Simulation summary

compound & symmetry & case & theory & remark & result \\
\hline
potassium tin oxide K$_{2}$SnO$_{2}$ & Immm, No. 71 & - & MACE-MPA-0 (machine-learned potential) & - & G$_{H}$ 16.08 GPa; Hill Young's modulus E$_{H}$ 40.61 GPa; polycrystalline Poisson's ratio ν (Hill average) 0.262; v$_{L}$ (polycrystal) 3.799 km/s; transverse sound velocity v$_{t}$ of the polycrystalline aggregate 2.156 km/s; Debye temperature from elastic constants 254.8 K \\
GeSb2SeTe3 & - & sheet & PW91 & doubtful & EA 4.95 eV \\
CaMgS2 & R-3m & - & GGA-PBEsol & - & calculated band-gap energy 2.56 eV \\
Heusler TaRu$_{2}$Al & - & - & MACE-MPA-0 (machine-learned potential) & - & formation energy from the elements -0.73 eV atom⁻¹ \\
Y4Sc2InGaN8 & Cm & -2.4% biaxial strain in the (001) plane & r²SCAN & - & m$_{e}$* 0.32 m_e \\
CdMn$_{2}$GeO$_{6}$ & P$\bar{3}$m1, No. 164 & in the unit cell of CdMn$_{2}$SiO$_{6}$ & GGA-PBEsol & - & largest on-site spin moment 2.840 Bohr magnetons \\
lutetium indium oxide LuIn$_{3}$O$_{6}$ & Cm, No. 8 & - & GGA-PBE & - & volume 13.9 Å³ per atom \\
zirconium titanium silicide ZrTiSi$_{2}$ & Pmn2$_{1}$, No. 31 & (001)-plane biaxial strain: +1%, cell clamped out of plane & rev-vdW-DF2 & - & mean density of states in a window of roughly ±0.2 eV centred on E$_{F}$ 0.292 states/eV per atom \\
scandium aluminum gallium nitride Sc$_{8}$AlGaN$_{10}$ & R$\bar{3}$m, No. 166 & - & DFT-LDA & doubtful: it includes the strain energy of another functional's geometry & formation energy from the elements -2.06 eV atom⁻¹ \\
GeSiO$_{4}$ & C2, No. 5 & +0.8% (001) biaxial strain & PBE0@PBE & - & calculated minimum direct band gap 7.072 eV \\
Ag (metallic silver) & R$\bar{3}$m, No. 166 & pressurized to 8 GPa & r²SCAN & - & mean density of states in a window of roughly ±0.2 eV centred on E$_{F}$ 0.260 states/eV per atom; ⟨v$_{F}$⟩ 13.71 10⁵ m/s \\
yttrium titanium tin oxide Y$_{4}$Ti$_{3}$SnO$_{14}$ & R$\bar{3}$m, No. 166 & shear strain of +1.5% between the [1$\bar{1}$00] and [11$\bar{2}$0] directions & GGA-PBEsol & doubtful & m$_{h}$* (harmonic average over directions) 0.809 m_e \\
tin silicide SnSi$_{5}$ & P3m1, No. 156 & (0001)-plane biaxial strain: +2.4%, cell clamped out of plane & PET-OMAD-S (machine-learned potential) & - & strain energy 13.85 meV per atom; mean in-plane stress σ$_{∥}$ (positive = tensile) 3.933 GPa \\
TaNi$_{3}$GeSi$_{3}$ & Pm, No. 6 & - & MACE-MPA-0 (machine-learned potential) & doubtful: it relaxed to a cell whose proportions differ from the given one's by over 8% & formation energy from the elements -0.30 eV atom⁻¹ \\
Ga$_{2}$Al$_{2}$PAs$_{3}$ & Cm, No. 8 & uniaxial [100] strain of -1% & GGA-PBEsol & - & m$_{e}$* 0.09 m_e \\
chalcopyrite CGSe & - & pressurized to 2 GPa & GGA-PBEsol & - & wavenumber of the lowest-lying optical phonon at the Brillouin zone centre (negative if imaginary) 60.58 1/cm \\